Simulation summary

hydroxylated monoclinic HfO$_2$($\bar{1}$11) surface (2.3 terminal OH/nm², 2.3 bridging OH/nm²), surface O atom (bonded to 3 Hf, and to Ti of the adsorbate; 1.3 Å below the adsorbate-free surface's top heavy atom) beside the adsorbed product of the step O-Ti(OiPr)3* + H2O → O-Ti(OH)(OiPr)2* + iPrOH (earlier: Ti(OiPr)4 binds at O-H and loses OiPr as iPrOH), at a coverage of 0.76/nm²; r2SCAN on r2SCAN+rVV10 geometries (remark: the product may have lower forms); O Bader charge (ground state) -1.33 e; QTAIM charge of O in the presence of the core hole, including the hole's charge -0.82 e